{"compound": "SnGe10Si", "space_group": "Pm, monoclinic", "system": "neutral Ge vacancy (site 7 of 10), 24-atom simulation cell", "method": "r2SCAN", "density of states within about 0.4 eV of the Fermi energy [states/eV per atom]": 0.166}
{"compound": "TaNbCN", "space_group": "Pmm2", "system": "neutral C vacancy (next to 2 Nb and 4 Ta), 32-atom cell", "method": "PBE", "density of states within about 0.4 eV of the Fermi energy [states/eV per atom]": 0.466}
{"compound": "YLuB4C4", "space_group": "P4/m, tetragonal", "method": "r2SCAN", "density of states within about 0.4 eV of the Fermi energy [states/eV per atom]": 0.161, "modulus of rigidity (Hill average) [GPa]": 130.1, "VRH-averaged elastic modulus E [GPa]": 317.0, "ΔE_mix vs. P4/mbm YB2C2 and P4/mbm LuB2C2 [meV per atom]": 2.530, "VRH Poisson's ratio": 0.218, "longitudinal sound speed in the polycrystalline material [km s⁻¹]": 7.806}
{"compound": "orthorhombic CrB", "system": "O atom occupying a B lattice site, 1 in every 12 substituted", "method": "AM05", "density of states within about 0.4 eV of the Fermi energy [states/eV per atom]": 0.686}
{"compound": "famatinite Cu3SbS4", "system": "neutral Cu vacancy (site 1 of 2), 32-atom simulation cell", "method": "rev-vdW-DF2", "density of states within about 0.4 eV of the Fermi energy [states/eV per atom]": 0.293}
{"compound": "TaSnS2", "space_group": "P63/mmc", "system": "neutral Ta interstitial, 32-atom cell", "method": "r2SCAN", "density of states within about 0.4 eV of the Fermi energy [states/eV per atom]": 0.244}
{"compound": "Ni3Al4", "space_group": "C2/m, monoclinic", "system": "Pd atom occupying a Ni lattice site (next to 10 Al and 2 Ni), Pd doping level: 16.7%", "method": "PBE", "density of states within about 0.4 eV of the Fermi energy [states/eV per atom]": 0.257}
{"compound": "hexagonal HfB2", "system": "Pb atom occupying a Hf lattice site, Pb doping level: 25%", "method": "r2SCAN", "density of states within about 0.4 eV of the Fermi energy [states/eV per atom]": 0.131}
{"compound": "Sr2RuSnO6", "space_group": "I4/m, tetragonal", "method": "PBE", "remark": "not the ground state", "density of states within about 0.4 eV of the Fermi energy [states/eV per atom]": 0.332, "spin polarization P close to the Fermi level [%]": -85.78, "largest atomic spin magnetic moment [μ_B]": 1.412}
{"compound": "shandite-type Rh3Pb2Se2", "system": "Al atom occupying a Pb lattice site (6-fold site), 1 in every 8 substituted", "method": "r2SCAN", "density of states within about 0.4 eV of the Fermi energy [states/eV per atom]": 0.431}
{"compound": "Hf2CH", "space_group": "R-3m", "system": "N substituting for C, 1 in 7", "method": "PBEsol", "density of states within about 0.4 eV of the Fermi energy [states/eV per atom]": 0.446}
{"compound": "TiTaAl4", "space_group": "Amm2", "method": "PBE", "density of states within about 0.4 eV of the Fermi energy [states/eV per atom]": 0.426}
{"compound": "ordered NbAs0.625P0.375", "space_group": "P1, triclinic", "method": "PBEsol", "density of states within about 0.4 eV of the Fermi energy [states/eV per atom]": 0.285}
{"compound": "ordered Ti0.5Zr0.5N", "space_group": "P4/mmm, tetragonal", "system": "neutral interstitial O, 32-atom simulation cell", "method": "r2SCAN+rVV10", "density of states within about 0.4 eV of the Fermi energy [states/eV per atom]": 0.393}
{"compound": "YSc2N3", "space_group": "P-3m1", "system": "neutral Y vacancy, 24-atom cell", "method": "PBEsol", "density of states within about 0.4 eV of the Fermi energy [states/eV per atom]": 0.353}
{"compound": "NbMo3S8", "space_group": "P-6m2, hexagonal", "method": "PBE+D3(BJ)", "density of states within about 0.4 eV of the Fermi energy [states/eV per atom]": 0.188}
{"compound": "Mg5In", "space_group": "P-62m", "system": "neutral In interstitial, 36-atom cell", "method": "r2SCAN", "density of states within about 0.4 eV of the Fermi energy [states/eV per atom]": 0.371}
{"compound": "Pt2Li3AgH4", "space_group": "C2, monoclinic", "method": "SCAN", "density of states within about 0.4 eV of the Fermi energy [states/eV per atom]": 0.115}
{"compound": "Zr3CN", "space_group": "R3c, rhombohedral", "system": "neutral N vacancy, 30-atom simulation cell", "method": "SCAN", "density of states within about 0.4 eV of the Fermi energy [states/eV per atom]": 0.595}
{"compound": "SrSbP", "space_group": "P4/nmm, tetragonal", "method": "PBEsol", "remark": "doubtful", "density of states within about 0.4 eV of the Fermi energy [states/eV per atom]": 0.230}
{"compound": "W3Mo", "space_group": "Cmmm", "system": "Cr substituting for Mo, 25% Cr", "method": "PBE", "density of states within about 0.4 eV of the Fermi energy [states/eV per atom]": 0.537}
{"compound": "Nb2WMo2", "space_group": "Fmm2, orthorhombic", "method": "PW91", "density of states within about 0.4 eV of the Fermi energy [states/eV per atom]": 0.637}
{"compound": "LiSb", "space_group": "P4/mmm", "system": "Ga substituting for Li, 1 in 16", "method": "r2SCAN", "remark": "doubtful", "density of states within about 0.4 eV of the Fermi energy [states/eV per atom]": 0.338}
{"compound": "Hf2S", "space_group": "P63/mmc, hexagonal", "system": "Zr atom occupying a Hf lattice site, 1 in every 16 substituted", "method": "PBE", "density of states within about 0.4 eV of the Fermi energy [states/eV per atom]": 0.434}